the gas-phase reaction Al(CH3CH(CH2)CH3)3 → Al(CH3CH(CH2)CH3) + CH3CH(CH3)CH2CH2CH(CH3)CH3
functional: PBE0-D3(BJ)
remark: not checked against measurements
ΔHr(T = 298 K): 141.1 kJ/mol
ΔS at 298 K and 1 bar: 189 J/(mol K)

gas-phase reaction TiCp(NMe2)3 + H2O → Ti(NMe2)3(OH) + CpH
functional: ωB97M(2)//PBE0-D3(BJ)
remark: not checked against measurements
298 K reaction enthalpy: 19.3 kJ/mol